When S₂SeZn₃ [Cm, #8] is calculated with PBE, the lattice parameter a is 14.52 Å, the b-axis lattice constant is 3.915 Å and the cell parameter along the c axis is 9.344 Å. We ran MACE-MPA-0 (machine-learned potential) on the (11-20) surface of PbSb2O6-type CaSb2O6 [P-31m] (8.0 Å film) and found that its specific surface energy is 1.3 J/m^2. When ordered AlP₀.₅As₀.₅ (112̄0) [R3m, #160] (9.9-Å-thick slab) is calculated with PW91, the E_vac − E_CBM is 4.7 eV. When W2MoN3 [P-62m] is calculated with PBE (remark: doubtful), the density of states N(E) averaged over approximately E_F ± 0.2 eV is 0.500 states/eV per atom. When neutral oxygen in an interstitial position (Oᵢ) in Cd₂Hg₃MgS₆ [Cm, #8] (simulation box of 36 atoms) is calculated with HSE06, the calculated largest energy gap near the Fermi level is 1.228 eV and the calculated E_gap (HOMO-LUMO) is 1.228 eV. When neutral hydrogen in an interstitial position (Hᵢ) in 2H-AgAlO₂ (simulation box of 32 atoms) is calculated with PW91 (remark: doubtful), the total spin moment per cell is 0.120 μ_B and the maximum atom-resolved spin moment is 0.020 μ_B. We ran r2SCAN on HfO₈Ti₂V [Cmm2, #35] and found that its lattice parameter a is 6.488 Å, its b-axis lattice constant is 6.573 Å and its cell parameter along the c axis is 6.071 Å. We ran PBEsol on CuIr₂ (101) [I4/mcm, #140] (3.5-Å-thick slab) and found that its work function Φ is 4.8 eV.